Computed values

Compound  System  Theory  Remark  Result
Sr-doped rock-salt CaO (1 Sr replacing Ca in 16 formula units)  σ = 0, SG Im-3m, axes labelled so that a<sub>pc</sub> ≤ b<sub>pc</sub> ≤ c<sub>pc</sub>  DFT-PBEsol  the same calculation in r2SCAN+rVV10 missed its lab check  wavenumber of the soft transverse optical phonon polarised along a 255 1/cm; frequency of the soft mode polarized along b 255 1/cm; frequency of the soft mode polarized along c 255 1/cm; a-axis soft-mode contribution normalized to the a-axis ionic dielectric constant 0.86; soft-mode fraction of the ionic dielectric constant along b 0.86; c-axis soft-mode contribution normalized to the c-axis ionic dielectric constant 0.86
rutile TiO2 with 1 W for Ti and 2 N for O in 16 formula units  lowest arrangement found, stress-free, space group Fmm2, the ideal rutile cell's axes a ≤ b  DFT (LDA)  the same calculation in r2SCAN+rVV10 missed its lab check; the cell is polar, so this may be a frozen ferroelectric's response; undoped rutile TiO2 comes out much too soft  wavenumber of the soft transverse optical phonon polarised along a 54 1/cm; frequency of the soft mode polarized along b 54 1/cm; frequency of the soft mode polarized along c 79 1/cm; a-axis soft-mode contribution normalized to the a-axis ionic dielectric constant 0.35; soft-mode fraction of the ionic dielectric constant along b 0.35; c-axis soft-mode contribution normalized to the c-axis ionic dielectric constant 0.40
8-formula-unit BaTiO<sub>3</sub> perovskite supercell with 4 Bi substituted for Ba and 4 Sc for Ti  Cc (No. 9), one stress-free SQS cell, pseudocubic setting with a ≤ b ≤ c  DFT (LDA)  the same calculation in r2SCAN+rVV10 missed its lab check; the cell is polar, so this may be a frozen ferroelectric's response  wavenumber of the soft transverse optical phonon polarised along a 51 1/cm; frequency of the soft mode polarized along b 51 1/cm; frequency of the soft mode polarized along c 181 1/cm; a-axis soft-mode contribution normalized to the a-axis ionic dielectric constant 0.12; soft-mode fraction of the ionic dielectric constant along b 0.12; c-axis soft-mode contribution normalized to the c-axis ionic dielectric constant 0.07
perovskite SrTiO<sub>3</sub>/SrHfO<sub>3</sub> (001) superlattice  3:1 layering, zero stress, Pc, pc axes labelled a ≤ b  r2SCAN+rVV10  this method missed its lab check; functionals disagree on how polar it is; the cell is polar, so this may be a frozen ferroelectric's response; its symmetry isn't settled; omits the quantum motion that keeps real SrTiO3 non-polar  wavenumber of the soft transverse optical phonon polarised along a 23 1/cm; frequency of the soft mode polarized along b 23 1/cm; frequency of the soft mode polarized along c 156 1/cm; a-axis soft-mode contribution normalized to the a-axis ionic dielectric constant 0.29; soft-mode fraction of the ionic dielectric constant along b 0.29; c-axis soft-mode contribution normalized to the c-axis ionic dielectric constant 0.40
perovskite CaTiO3 with 1 Zn for Ti and 2 La for Ca in 8 formula units  lowest arrangement found, stress-free, space group P1, pseudocubic axes a ≤ b ≤ c  DFT (LDA)  the same calculation in r2SCAN+rVV10 missed its lab check; the perovskite cell's tilts and polarity may come from its cation order; the cell is polar, so this may be a frozen ferroelectric's response  wavenumber of the soft transverse optical phonon polarised along a 104 1/cm; frequency of the soft mode polarized along b 138 1/cm; frequency of the soft mode polarized along c 82 1/cm; a-axis soft-mode contribution normalized to the a-axis ionic dielectric constant 0.24; soft-mode fraction of the ionic dielectric constant along b 0.19; c-axis soft-mode contribution normalized to the c-axis ionic dielectric constant 0.34
rock-salt MgO with 1 Nb and 3 Li on Mg sites in a 16-formula-unit supercell  lowest arrangement found, stress-free, space group Fmm2, pseudocubic axes a ≤ b ≤ c  DFT (LDA)  the same calculation in r2SCAN+rVV10 missed its lab check  wavenumber of the soft transverse optical phonon polarised along a 302 1/cm; frequency of the soft mode polarized along b 232 1/cm; frequency of the soft mode polarized along c 232 1/cm; a-axis soft-mode contribution normalized to the a-axis ionic dielectric constant 0.15; soft-mode fraction of the ionic dielectric constant along b 0.13; c-axis soft-mode contribution normalized to the c-axis ionic dielectric constant 0.13
rutile-based superlattice of TiO<sub>2</sub> and SnO<sub>2</sub> layered parallel to the (101) plane  1/3 cation-layer stacking, stress-free Pc structure, axes of the ideal rutile cell  DFT (LDA)  the same calculation in r2SCAN+rVV10 missed its lab check; undoped rutile TiO2 comes out much too soft  wavenumber of the soft transverse optical phonon polarised along a 218 1/cm; frequency of the soft mode polarized along b 92 1/cm; frequency of the soft mode polarized along c 397 1/cm; a-axis soft-mode contribution normalized to the a-axis ionic dielectric constant 0.35; soft-mode fraction of the ionic dielectric constant along b 0.41; c-axis soft-mode contribution normalized to the c-axis ionic dielectric constant 0.16
Ga-substituted perovskite BaTiO<sub>3</sub> (1 Ga_Ti + 1 H_i per 8 f.u.)  lowest-energy configuration found, zero stress, space group P1, pseudocubic axes with a ≤ b ≤ c  DFT (LDA)  the same calculation in r2SCAN+rVV10 missed its lab check; the cell is polar, so this may be a frozen ferroelectric's response  wavenumber of the soft transverse optical phonon polarised along a 86 1/cm; frequency of the soft mode polarized along b 162 1/cm; frequency of the soft mode polarized along c 150 1/cm; a-axis soft-mode contribution normalized to the a-axis ionic dielectric constant 0.70; soft-mode fraction of the ionic dielectric constant along b 0.17; c-axis soft-mode contribution normalized to the c-axis ionic dielectric constant 0.12
perovskite CaTiO3 with 2 Na for Ca and 1 O vacancy in 8 formula units  lowest arrangement found, stress-free, space group P1, pseudocubic axes a ≤ b ≤ c  r2SCAN+rVV10  this method missed its lab check; the perovskite cell's tilts and polarity may come from its cation order; the cell is polar, so this may be a frozen ferroelectric's response; its force constants are noisier than usual  wavenumber of the soft transverse optical phonon polarised along a 91 1/cm; frequency of the soft mode polarized along b 232 1/cm; frequency of the soft mode polarized along c 58 1/cm; a-axis soft-mode contribution normalized to the a-axis ionic dielectric constant 0.15; soft-mode fraction of the ionic dielectric constant along b 0.16; c-axis soft-mode contribution normalized to the c-axis ionic dielectric constant 0.22
perovskite CaTiO3 with 1 Ga for Ti and 1 Ta for Ti in 8 formula units  lowest arrangement found, stress-free, space group P1, pseudocubic axes a ≤ b ≤ c  r2SCAN+rVV10  this method missed its lab check; the cell is polar, so this may be a frozen ferroelectric's response  wavenumber of the soft transverse optical phonon polarised along a 90 1/cm; frequency of the soft mode polarized along b 58 1/cm; frequency of the soft mode polarized along c 121 1/cm; a-axis soft-mode contribution normalized to the a-axis ionic dielectric constant 0.25; soft-mode fraction of the ionic dielectric constant along b 0.75; c-axis soft-mode contribution normalized to the c-axis ionic dielectric constant 0.17
8-formula-unit BaTiO<sub>3</sub> perovskite supercell with 2 Sr substituted for Ba and 2 Hf for Ti  Cm structure, one quasi-random supercell, no external stress, pseudo-cubic axes a, b, c from shortest to longest  DFT (LDA)  the same calculation in r2SCAN+rVV10 missed its lab check; the cell is polar, so this may be a frozen ferroelectric's response  wavenumber of the soft transverse optical phonon polarised along a 180 1/cm; frequency of the soft mode polarized along b 180 1/cm; frequency of the soft mode polarized along c 154 1/cm; a-axis soft-mode contribution normalized to the a-axis ionic dielectric constant 0.21; soft-mode fraction of the ionic dielectric constant along b 0.21; c-axis soft-mode contribution normalized to the c-axis ionic dielectric constant 0.34
perovskite SrZrO<sub>3</sub> with 2 Y substituting for Zr and 1 O vacancy per 8 formula units  cell relaxed to zero stress, most favorable configuration found, in space group Pm, pseudocubic coordinate system with a ≤ b ≤ c  DFT (LDA)  the same calculation in r2SCAN+rVV10 missed its lab check; the cell is polar, so this may be a frozen ferroelectric's response  wavenumber of the soft transverse optical phonon polarised along a 63 1/cm; frequency of the soft mode polarized along b 217 1/cm; frequency of the soft mode polarized along c 66 1/cm; a-axis soft-mode contribution normalized to the a-axis ionic dielectric constant 0.20; soft-mode fraction of the ionic dielectric constant along b 0.21; c-axis soft-mode contribution normalized to the c-axis ionic dielectric constant 0.14
rutile cell of 16 TiO<sub>2</sub> formula units in which 2 Y and 1 W occupy Ti sites  lowest-energy configuration found, relaxed to zero stress, space group P1, parent rutile axes with a ≤ b  DFT-PBEsol  the same calculation in r2SCAN+rVV10 missed its lab check; the rutile cell can't hold a distortion that may lower it; the cell is polar, so this may be a frozen ferroelectric's response; undoped rutile TiO2 comes out much too soft  wavenumber of the soft transverse optical phonon polarised along a 40 1/cm; frequency of the soft mode polarized along b 61 1/cm; frequency of the soft mode polarized along c 40 1/cm; a-axis soft-mode contribution normalized to the a-axis ionic dielectric constant 0.15; soft-mode fraction of the ionic dielectric constant along b 0.11; c-axis soft-mode contribution normalized to the c-axis ionic dielectric constant 0.21
perovskite PbTiO3  (110) film at 0% biaxial strain, space group P1, pseudocubic axes a ≤ b  DFT (LDA)  the same calculation in r2SCAN+rVV10 missed its lab check; the cell is polar, so this may be a frozen ferroelectric's response; r2SCAN+rVV10 missed a lab check of how strain shifts anatase's soft mode  wavenumber of the soft transverse optical phonon polarised along a 70 1/cm; frequency of the soft mode polarized along b 48 1/cm; frequency of the soft mode polarized along c 48 1/cm; a-axis soft-mode contribution normalized to the a-axis ionic dielectric constant 0.78; soft-mode fraction of the ionic dielectric constant along b 0.53; c-axis soft-mode contribution normalized to the c-axis ionic dielectric constant 0.92
8-formula-unit BaTiO<sub>3</sub> perovskite supercell with 1 Ta substituted for Ti and 1 N for O  minimum-energy configuration among those sampled, fully optimized, Cm symmetry, a ≤ b ≤ c in pseudocubic notation  DFT (LDA)  the same calculation in r2SCAN+rVV10 missed its lab check; the cell is polar, so this may be a frozen ferroelectric's response  wavenumber of the soft transverse optical phonon polarised along a 149 1/cm; frequency of the soft mode polarized along b 149 1/cm; frequency of the soft mode polarized along c 171 1/cm; a-axis soft-mode contribution normalized to the a-axis ionic dielectric constant 0.32; soft-mode fraction of the ionic dielectric constant along b 0.32; c-axis soft-mode contribution normalized to the c-axis ionic dielectric constant 0.18
perovskite modification of CdHfO<sub>3</sub>  space group R3c, zero stress, pseudocubic axes with a ≤ b ≤ c  DFT (LDA)  the same calculation in r2SCAN+rVV10 missed its lab check  wavenumber of the soft transverse optical phonon polarised along a 180 1/cm; frequency of the soft mode polarized along b 180 1/cm; a-axis soft-mode contribution normalized to the a-axis ionic dielectric constant 0.13; soft-mode fraction of the ionic dielectric constant along b 0.13
perovskite CaHfO3  (001) film at 0% biaxial strain, space group P21/m, pseudocubic axes a ≤ b  DFT (LDA)  the same calculation in r2SCAN+rVV10 missed its lab check; functionals give different space groups; r2SCAN+rVV10 missed a lab check of how strain shifts anatase's soft mode  wavenumber of the soft transverse optical phonon polarised along a 87 1/cm; frequency of the soft mode polarized along b 185 1/cm; a-axis soft-mode contribution normalized to the a-axis ionic dielectric constant 0.29; soft-mode fraction of the ionic dielectric constant along b 0.26
rock-salt SrO with 4 Mg for Sr in 16 formula units  one quasi-random cell, stress-free, space group P1, pseudocubic axes a ≤ b ≤ c  r2SCAN+rVV10  this method missed its lab check  wavenumber of the soft transverse optical phonon polarised along a 67 1/cm; frequency of the soft mode polarized along b 211 1/cm; frequency of the soft mode polarized along c 241 1/cm; a-axis soft-mode contribution normalized to the a-axis ionic dielectric constant 0.17; soft-mode fraction of the ionic dielectric constant along b 0.10; c-axis soft-mode contribution normalized to the c-axis ionic dielectric constant 0.22
rutile-type TiO<sub>2</sub> with 1 substitutional Ga on the Ti sublattice and 1 interstitial Li per 16-formula-unit cell  most stable configuration found, cell and ions fully relaxed, Cm symmetry, ideal rutile axes (a ≤ b)  DFT (LDA)  the same calculation in r2SCAN+rVV10 missed its lab check; the rutile cell can't hold a distortion that may lower it; undoped rutile TiO2 comes out much too soft  wavenumber of the soft transverse optical phonon polarised along a 131 1/cm; frequency of the soft mode polarized along b 82 1/cm; frequency of the soft mode polarized along c 101 1/cm; a-axis soft-mode contribution normalized to the a-axis ionic dielectric constant 0.17; soft-mode fraction of the ionic dielectric constant along b 0.14; c-axis soft-mode contribution normalized to the c-axis ionic dielectric constant 0.16
Ruddlesden-Popper-type Sr<sub>4</sub>Ti<sub>3</sub>O<sub>10</sub> with 1 K and 1 Ta substituting for Sr and Ti, respectively, per 2 formula units  lowest-energy configuration found, zero stress, SG C2, ideal RP-cell axes a ≤ b  DFT-PBEsol  the same calculation in r2SCAN+rVV10 missed its lab check; the cell is polar, so this may be a frozen ferroelectric's response  wavenumber of the soft transverse optical phonon polarised along a 104 1/cm; frequency of the soft mode polarized along b 102 1/cm; frequency of the soft mode polarized along c 232 1/cm; a-axis soft-mode contribution normalized to the a-axis ionic dielectric constant 0.13; soft-mode fraction of the ionic dielectric constant along b 0.10; c-axis soft-mode contribution normalized to the c-axis ionic dielectric constant 0.12
anatase polymorph of TiO<sub>2</sub> with 1 Pb and 2 Ta incorporated substitutionally at Ti sites for every 16 formula units  lowest-energy configuration found, zero stress, space group P1, axes of the ideal anatase cell with a ≤ b  DFT (LDA)  the same calculation in r2SCAN+rVV10 missed its lab check; the cell is polar, so this may be a frozen ferroelectric's response  wavenumber of the soft transverse optical phonon polarised along a 239 1/cm; frequency of the soft mode polarized along b 239 1/cm; frequency of the soft mode polarized along c 264 1/cm
rutile-based superlattice of TiO<sub>2</sub> and SnO<sub>2</sub> layered parallel to the (101) plane  3/1 cation-layer stacking, stress-free Pc structure, axes of the ideal rutile cell  r2SCAN+rVV10  this method missed its lab check; the rutile cell can't hold a distortion that may lower it; functionals disagree on whether it's polar; undoped rutile TiO2 comes out much too soft  wavenumber of the soft transverse optical phonon polarised along a 23 1/cm; frequency of the soft mode polarized along b 76 1/cm; frequency of the soft mode polarized along c 23 1/cm; a-axis soft-mode contribution normalized to the a-axis ionic dielectric constant 0.88; soft-mode fraction of the ionic dielectric constant along b 0.22; c-axis soft-mode contribution normalized to the c-axis ionic dielectric constant 0.86
anatase polymorph of TiO<sub>2</sub> with 3 P and 1 Li incorporated substitutionally at Ti sites for every 16 formula units  lowest-energy configuration found, zero stress, space group P1, axes of the ideal anatase cell with a ≤ b  DFT-PBEsol  the same calculation in r2SCAN+rVV10 missed its lab check  wavenumber of the soft transverse optical phonon polarised along a 102 1/cm; frequency of the soft mode polarized along b 295 1/cm; frequency of the soft mode polarized along c 305 1/cm; a-axis soft-mode contribution normalized to the a-axis ionic dielectric constant 0.10; soft-mode fraction of the ionic dielectric constant along b 0.10; c-axis soft-mode contribution normalized to the c-axis ionic dielectric constant 0.06
anatase polymorph of TiO<sub>2</sub> with 1 Gd and 1 Ta incorporated substitutionally at Ti sites for every 16 formula units  lowest-energy configuration found, zero stress, space group P1, axes of the ideal anatase cell with a ≤ b  DFT-PBEsol  the same calculation in r2SCAN+rVV10 missed its lab check; the cell is polar, so this may be a frozen ferroelectric's response  wavenumber of the soft transverse optical phonon polarised along a 239 1/cm; frequency of the soft mode polarized along b 228 1/cm; frequency of the soft mode polarized along c 367 1/cm; a-axis soft-mode contribution normalized to the a-axis ionic dielectric constant 0.12; soft-mode fraction of the ionic dielectric constant along b 0.28; c-axis soft-mode contribution normalized to the c-axis ionic dielectric constant 0.10
anatase polymorph of TiO<sub>2</sub> with 1 La and 1 Sb incorporated substitutionally at Ti sites for every 16 formula units  stress-free Pm cell, most stable ordering found, in the frame of the ideal anatase cell with a ≤ b  DFT (LDA)  the same calculation in r2SCAN+rVV10 missed its lab check; functionals give different space groups; the cell is polar, so this may be a frozen ferroelectric's response  wavenumber of the soft transverse optical phonon polarised along a 265 1/cm; frequency of the soft mode polarized along b 24 1/cm; frequency of the soft mode polarized along c 368 1/cm; a-axis soft-mode contribution normalized to the a-axis ionic dielectric constant 0.30; soft-mode fraction of the ionic dielectric constant along b 0.61; c-axis soft-mode contribution normalized to the c-axis ionic dielectric constant 0.19